Simulation summary

## t-hafnium dioxide, +1.5% biaxial strain in the (001) plane
GW (G0W0 from LDA) results
calculated smallest valence-to-conduction band gap at the same k-point: 6.352 eV
experiment: unstrained HfO2 (phase not stated): smallest direct gap 5.9 eV

## ordered Cd0.5Hg0.5Se0.5Te0.5 (space group Pmm2), +3.6% shear strain between [001] and [010]
r2SCAN results
remark: doubtful: the gap is so narrow that the bands may be crossed or inverted
calculated smallest valence-to-conduction band gap at the same k-point: 0.131 eV

## ZnSnO2 (space group P4mm)
rev-vdW-DF2 results
calculated smallest valence-to-conduction band gap at the same k-point: 1.653 eV

## Y2Sc2InN5 (space group R3m)
PBE results
calculated smallest valence-to-conduction band gap at the same k-point: 1.210 eV